Simulation summary

crystal & case & method & remark & result \\
\hline
free-standing (100) slab of polar orthorhombic (Pca21) HfO₂ with 6 cation layers & c as the polar axis, uptake of 3 H₂O per surface in a 25 Å² cell & r²SCAN+rVV10 & this method missed its lab check; the bare film is only metastable & total-energy change on adsorption per H₂O added to the pristine slab (negative if stabilizing) -1.344 eV \\
a free-standing (011) film of 8 cation layers cut from polar orthorhombic (Pca21) ZrO2 & polar axis c, with 1 × (Cl⁻ added on the positive face and H⁺ added on the negative face) per 38 Å² cell & r²SCAN on r²SCAN+rVV10 geometries & not checked against measurements; the bare film is only metastable & HCl adsorption energy per pair of charges placed on the faces, relative to the clean slab (negative if exothermic) -3.054 eV \\
a free-standing (010) film of 6 cation layers cut from non-polar orthorhombic (Pbcn) Hf0.5Zr0.5O2 & indexed on a 4.9 × 5.7 × 5.2 Å cell, Hf and Zr in alternate planes, with 2 H2O taken up on each face per 26 Å² cell & PBEsol on r²SCAN+rVV10 geometries & the same calculation in r2SCAN+rVV10 missed its lab check; the bare film is only metastable; it may have no barrier to the lower form; only metastable & total-energy change on adsorption per H₂O added to the pristine slab (negative if stabilizing) -1.216 eV \\